Computed values

Formula  Symmetry  Theory  Permittivity at 633 nm (ε1)  Permittivity at 633 nm (ε2)
AlPt12Mg3  P4/mmm, tetragonal  r2SCAN  -0.92  28
GaZr  I41/amd, tetragonal  r2SCAN  2.1  13
Ga5La  I4/mmm, tetragonal  r2SCAN  -4.4  28
Ba3SiBr2  Immm, orthorhombic  r²SCAN+rVV10  4.3  4.6
InIr2Ca2  C2/c, monoclinic  r2SCAN  5.7  16
Au2Ca3  R-3, rhombohedral  r2SCAN  -11  9.7
InCu5Sc12  Immm, orthorhombic  r2SCAN  -6.0  15
CuTh2C2  I4/mmm, tetragonal  r2SCAN  6.2  12
Au4Ag3Mg2  C2/m, monoclinic  r2SCAN  -17  6.1
RuFeP  P4/nmm, tetragonal  r2SCAN  9.5  30
Al2La2I  P63/mmc, hexagonal  r²SCAN+rVV10  -0.13  14
RhNi3As8  P2/m, monoclinic  r2SCAN  11  24
PdNiGe2  Pmc21, orthorhombic  r2SCAN  1.5  24
PtPdCa4  P4/mmm, tetragonal  r2SCAN  -12  15
NiRhSi  Pnma  r2SCAN  5.2  22
Au4Ag4Mg  I4/mmm, tetragonal  r2SCAN  -16  4.2
LaYMg  I4mm  r2SCAN  -4.7  22
Hg2Ba  P6/mmm, hexagonal  r2SCAN  -6.5  11
NiMo3Ti4  Pmmm, orthorhombic  r2SCAN  -5.2  21
Al2Ni3Y  P6/mmm, hexagonal  r2SCAN  -11  19
ZnPd8Sb2  Immm, orthorhombic  r2SCAN  -8.8  20
InZnHf6  P4/mmm, tetragonal  r2SCAN  -6.1  27
Zr5MgSb3  P63/mcm, hexagonal  r2SCAN  -2.2  20
Fe2VSn  Fm-3m  r2SCAN  7.3  25
PdNi  Cmcm, orthorhombic  r2SCAN  -13  23
AlFe2Y  Pmma, orthorhombic  r2SCAN  0.37  19
C49 hafnium digermanide  -  r2SCAN  5.6  27
Rh5Mg2B2As  P4/mbm, tetragonal  r2SCAN  4.2  19
Sr2InBiN  P4/mmm  r²SCAN+rVV10  2.6  21
Ga3Nb12Ge  Pmmm, orthorhombic  r2SCAN  0.91  28
Ga2Hf5Sb  I4/mcm, tetragonal  r2SCAN  3.7  15
NiIr4  R-3m  r2SCAN  -25  32